* Rh(EtCp)(cod) adsorbed on Rh(111) precovered with 5.7 NH per nm², 1.57 nm² cell, cod: 1,5-cyclooctadiene: rev-vdW-DF2 (remark: this method missed its lab check on clean surfaces) adsorption energy (negative if bound) -1.00 eV
* additional bismuth atom in the amorphous Ti37Al27C36 matrix, largest interstitial voids as initial sites, relaxed, arithmetic mean over sites: r²SCAN (remark: a learned potential made the glass) magnetic moment of Bi (at rest) 0 μB, distance from Bi to its nearest atom (at rest) 2.73 Å
* non-crystalline In–Ga–Zn oxide with [In]:[Ga]:[Zn] = 1:1:4, O atom (bonded to 1 In and 3 Zn; 3.69 Å from the defect) at interstitial H (charge -1; as a hydroxyl; nearest metals Zn at 2.3 Å, Zn at 2.7 Å, Zn at 2.7 Å, Ga at 2.8 Å and In at 2.8 Å): r²SCAN (remark: not checked against measurements; a learned potential made the glass; metals trap two of the electrons, and in HSE06 such forms are almost never as stable as charge +1; includes a lasting rearrangement of the glass; without the cell's charged background, about 0.2 eV higher per unit of positive charge; with the core hole its sign may differ) initial-state O 1s binding-energy shift (relative to its element's mean in the defect-free film) 0.18 eV, initial-state O 1s binding-energy shift (relative to the same atom without the defect) -0.05 eV
* non-crystalline In–Ga–Zn oxide with [In]:[Ga]:[Zn] = 3:2:1, In atom (bonded to 6 O; to 5 O without the defect; 2.59 Å from the defect) at interstitial H (charge -1; as a hydroxyl; nearest metals In at 2.5 Å, In at 2.6 Å, Ga at 2.6 Å, In at 2.6 Å and In at 2.8 Å): HSE06 on r2SCAN geometries (remark: such values missed their lab check, which had only other elements; a learned potential made the glass; it may ionize in a larger cell; metals trap two of the electrons, and in HSE06 such forms are almost never as stable as charge +1) quadrupole coupling C_Q of ¹¹⁵In 222 MHz
* AlN:Li,Hf (12.5 and 25 cat%, respectively), layered hexagonal structure with the layers fixed flat, zero external stress, random alloy modelled by one Al30Hf12Li6N48 SQS: HSE06 on r2SCAN+rVV10 geometries (remark: not checked against measurements) highest filled level relative to the wurtzite phase's (aligned at the anions) 0.17 eV, lowest empty level relative to the wurtzite phase's (aligned at the anions) 0.07 eV
* MoC [P-6m2], F_i migration, migration through the C site with F kicking out its occupant, in the [001] direction of maximum diffusivity, HF/H2 atmosphere at 1 bar per gas, extrapolated from infinite dilution without compound formation: r2SCAN + harmonic transition-state theory (remark: not checked against measurements) log10 of the permeability in atoms/(m s) (100 °C) -82.9, log10 of the permeability in atoms/(m s) (400 °C) -37.9, log10 of the permeability in atoms/(m s) (800 °C) -17.0
* rhombohedral MoS2, I_S defect, substitutional site 3a, coordination number 3 with Mo ligands, mean bond length at the site 2.40 Å: r2SCAN+rVV10 distance from the I atom to its nearest neighbour, Mo (charge -1) 2.82 Å, displacement of the I atom from the lattice site (charge -1) 0.51 Å
* entrance-channel complex of the gas-phase Hf(CH3O)4 + NH2 → Hf(CH3O)3(HCHO) + NH3 abstraction, doublet spin state: PW6B95-D3(BJ)//ωB97X-D3(BJ) (remark: not checked against measurements) enthalpy at 298 K relative to the separated reactants -38.9 kJ/mol
* polar orthorhombic (Pca21) ZrO2 with uncompensated vacancies on 1.56% of the O sites, (001) film at -2% biaxial strain, Zr32O63 cell, lowest unconstrained path found for polarization reversal in 32 formula units: HSE06 on r2SCAN+rVV10 geometries calculated band gap (at the transition state) 2.60 eV
* hydroxylated α-cristobalite SiO2(101) (single silanols, 4.9 OH/nm²), C atom (in a molecule with no bond to the surface; bonded to 3 H and C; one of 3 alike) of intact adsorbed B(OEt)3, coverage 0.61 × 10¹⁴ cm⁻²: PBEsol ΔSCF on r2SCAN+rVV10 geometries (remark: not checked against measurements) core-level C 1s binding-energy shift (relative to C bonded to 3 H and C in gaseous B(OEt)3) 0.17 eV
* amorphous In-Zn oxide (In:Zn = 2:1), In atom (bonded to 6 O; 3.29 Å from the defect) at an O vacancy (charge +2; the missing O was bonded to 3 In and 1 Zn; nearest metals Zn at 2.0 Å, In at 2.4 Å, In at 2.5 Å, In at 2.6 Å and In at 3.3 Å): r²SCAN (remark: such values missed their lab check, which had only other elements; a learned potential made the glass) quadrupole coupling C_Q of ¹¹⁵In -95 MHz, field-gradient asymmetry η 0.63
* gas-phase ion-pair formation e⁻ + Pt(CO)3(SMe2) → Pt(CO)3⁻ + Me2S⁺ + e⁻: PBE0-D3(BJ)//ωB97X-D3(BJ) (remark: not checked against measurements) thermochemical threshold energy at 0 K 7.56 eV
* HfB2 [P6/mmm], Re impurity, Δμ_i ≤ 0 and vacancy E_f ≥ 0 as the only bounds on the rich limits, no limits from other compounds: PBEsol on r2SCAN geometries (remark: not checked against measurements; may not be converged with the cell's size; this route is in doubt) equilibrium activation energy of diffusion as an interstitial, from its most stable site (Hf-rich) 10.96 eV, equilibrium activation energy of diffusion as an interstitial, from its most stable site (B-rich) 14.19 eV
* gaseous Hf(OMe)4(NCMe), name: (acetonitrile)tetramethoxohafnium: binary-encounter-Bethe (BEB) theory on Hartree-Fock orbitals with an ωB97M-V threshold (remark: not checked against measurements) electron-impact ionization rate coefficient (Maxwellian electrons, kT = 2 eV) 6.9e-16 m³/s
* HfSiO4 [I41/amd], F on O's site next to a vacancy of Hf, charge -1, C1 symmetry, local vibrational mode: the 3rd highest of 3 found about its light atoms, in a phonon gap: r²SCAN (remark: may lie within the host's longitudinal optical band) share of the mode's kinetic energy (on an O 1.49 Å from the defect's O) 0.38, share of the mode's kinetic energy (on a nearby Si) 0.28, share of the mode's kinetic energy (on the defect's O) 0.19
* the gas-phase protolysis Ti(CH3CH(CH3)O)4 + N2H4 → Ti(CH3CH(CH3)O)3(NH2NH) + CH3CH(CH3)OH: r2SCAN-D4//ωB97X-D3(BJ) (remark: the same calculation in ωB97M-V missed its lab check on transition metals' reaction enthalpies) reaction enthalpy at 298 K 43.8 kJ/mol
* amorphous In-Ga oxide (In:Ga = 1:5), Ga atom (neighbours O at 1.86, 1.91, 2.06 and 2.12 Å; H at 1.58 Å; nearest metal Ga at 3.17 Å; 1.58 Å from the defect) at an O vacancy holding one H (charge -1; as H on metal; the missing O was bonded to 3 Ga; nearest metals Ga at 1.6 Å, Ga at 1.8 Å, Ga at 2.5 Å, Ga at 3.4 Å and Ga at 3.6 Å): r²SCAN (remark: such values missed their lab check; a learned potential made the glass; metals trap two of the electrons, and in HSE06 such forms are almost never as stable as charge +1) quadrupole coupling C_Q of ⁷¹Ga -17.7 MHz, field-gradient asymmetry η 0.75
* rutile TiO2 [P42/mnm], Mg on Ti's site next to interstitial H, charge -1, C1 symmetry, local vibrational mode: the 2nd highest of 2, a bend or wag of H across its bond to O: PBEsol at r2SCAN's lattice (remark: the perfect host has unstable modes in r2SCAN) harmonic wavenumber 1012 cm-1
* Pt(111)/Pca2_1-Hf0.5Zr0.5O2(111)/Pt(111) junction in short circuit, 6 cation planes thick, ordered alloy, fcc Pt strained to fit the film, abrupt single-domain model, polarization counted from cubic fluorite, with Nb in place of all the outermost cations and 1/2 O added for each outermost cation at its top interface, polarized toward the top interface: RPBE on r2SCAN+rVV10 geometries (remark: not checked against measurements; an electrode reconstructed; rough, as the potential in the film isn't linear; the film became distorted at an interface) out-of-plane electric field in the film (negative if it opposes the polarization) -3.2 MV/cm
* SiC [P63mc], 6H polytype, pure shear stress on the (10-10) plane in the [-12-10] direction: r²SCAN distance between the Si-C neighbours that the load stretches most (at 0% shear strain) 1.884 Å, distance between the Si-C neighbours that the load stretches most (at 1.4% shear strain) 1.889 Å, distance between the Si-C neighbours that the load stretches most (at 3.5% shear strain) 1.897 Å, distance between the Si-C neighbours that the load stretches most (at 7% shear strain) 1.911 Å, distance between the Si-C neighbours that the load stretches most (at 10.5% shear strain) 1.924 Å, distance between the Si-C neighbours that the load stretches most (at 14% shear strain) 1.939 Å
* Mo3Si [Pm-3n], He_i defect, most favorable position, He surrounded by 3 Mo and 2 Si atoms: r²SCAN vibrational energy ħω of He in the fixed host (lowest of three modes) 61 meV, vibrational energy ħω of He in the fixed host (middle of three modes) 61 meV, vibrational energy ħω of He in the fixed host (highest of three modes) 72 meV
* bare Cu(100) slab, C atom (bonded to H and 2 C, and to Cu of the surface; one of 3 alike) of intact adsorbed pyridine, coverage 0.99 × 10¹⁴ cm⁻²: r2SCAN ΔSCF on r2SCAN+rVV10 geometries (remark: not checked against measurements) core-level C 1s binding-energy shift (relative to C bonded to H and 2 C in gaseous pyridine, a mean over 3 such atoms, after adding the adsorbate-free surface's work function) -1.92 eV, initial-state part of the C 1s shift (relative to C bonded to H and 2 C in gaseous pyridine, a mean over 3 such atoms, after adding the adsorbate-free surface's work function) 1.51 eV, final-state (screening) part of the C 1s shift (relative to C bonded to H and 2 C in gaseous pyridine, a mean over 3 such atoms, after adding the adsorbate-free surface's work function) -3.43 eV
* the gas-phase abstraction Zr(N(CH3)2)4 + H → Zr(CH3NCH2)(N(CH3)2)3 + H2: ωB97X-D3(BJ) reaction entropy at 298 K and 1 bar 17.7 J/(mol K), zero-point contribution to the reaction enthalpy -6.5 kJ/mol
* 2H-stacked MoS2 (P63/mmc) in which zirconium substitutes for 4.17% of the molybdenum atoms (impurity density 7.7×10²⁰ cm⁻³), bulk layered material, ordered neutral dopants, lattice constants fixed at pristine r2SCAN+rVV10 values, SOC neglected: TASK on r2SCAN+rVV10 geometries (remark: not checked against measurements; its carriers just fill a band of the ordered array, and might be free in a random alloy) shift on doping of the lowest level into which the conduction band edge splits -0.042 eV, spectral weight of the lowest level into which the conduction band edge splits 21 %, shift on doping of the second-lowest level into which the conduction band edge splits 0.051 eV, spectral weight of the second-lowest level into which the conduction band edge splits 71 %